Calculated properties

## TaVO4 (Cmmm), -0.8% biaxial strain in the (001) plane
DFT-PBE results
DOS at EF: 0.578 states/eV per atom
spin polarization near EF: 97.64 %
maximum spin magnetic moment on a single atom: 1.759 Bohr magnetons
E(ε) − E(0): 1.990 meV/atom
average in-plane stress (σxx + σyy)/2 (tensile > 0): -2.720 GPa

## triclinic Sn₃SeO₆ (P-1), (001)-plane biaxial strain: +1.6%, cell clamped out of plane
DFT (LDA) results
effective mass of electrons: 0.64 m_0

## Fe2CoNi2 (R-3m)
MACE-MPA-0 (machine-learned potential) results
lowest ω_opt(Γ) (< 0 if imaginary): 78.23 cm⁻¹

## tetragonal beryllium sulphide (P4₂/mnm)
DFT-PBEsol results
hole effective mass (harmonic mean over directions): 0.623 m_0

## tetragonal Ru₃PtNiSi₅ (P4mm)
DFT-PBEsol results
remark: doubtful: it includes the strain energy of another functional's geometry
ΔEf: -0.53 eV/atom

## fcc Fe (Fm-3m)
DFT-PBE results
remark: not the ground state
stiffness matrix element C12: 150.2 GPa
stiffness matrix element C44: 183.4 GPa
maximum spin magnetic moment on a single atom: 1.071 Bohr magnetons
Poisson's ratio from the Hill-averaged bulk and shear moduli: 0.230
longitudinal wave velocity of the polycrystalline aggregate: 6.779 km s⁻¹
speed of sound (shear waves, polycrystal): 4.014 km s⁻¹
lab value: C12 122 GPa (γ (fcc), single crystal, 1428 K, adiabatic, approximate), C44 77 GPa (γ (fcc), single crystal, 1428 K, adiabatic, approximate), ordered moment 0.7 μB (γ (fcc), for Fe, approximate, metastable γ-Fe at low temperature); Fe (Im-3m): Poisson's ratio 0.293 (293 K, soft), longitudinal speed of sound 5950 m/s (298 K, electrolytic iron), transverse speed of sound 3200 m/s

## hexagonal ScAlN₂ (P-6m2)
DFT (r2SCAN) results
hole effective mass (harmonic mean over directions): 0.401 m_0

## orthorhombic InGaAsBi (Pmm2), (100) plane strained biaxially by -2.4%
PET-MAD-S 1.6 (machine-learned potential) results
E(ε) − E(0): 9.914 meV/atom
average in-plane stress (σxx + σyy)/2 (tensile > 0): -2.196 GPa

## orthorhombic HfZr₂NbO₈ (Pmm2)
SevenNet-l3i5 (machine-learned potential) results
remark: without LO-TO splitting
ω_max(Γ): 634 cm⁻¹

## rhombohedral MgZnO₂ (R-3m)
PBE+D3 results
energy relative to the Pm phase: -58.36 meV/atom

## tetragonal Ag₂PbTiO₄ (I-4m2)
DFT (r2SCAN) results
DOS within ~0.2 eV of EF: 0.226 states/eV per atom
spin polarization near EF: 71.12 %
maximum spin magnetic moment on a single atom: 0.198 Bohr magnetons

## tetragonal YLuAl₂O₆ (I-42m), 15 GPa
PBE0@PBE results
computed minimum direct energy gap: 6.370 eV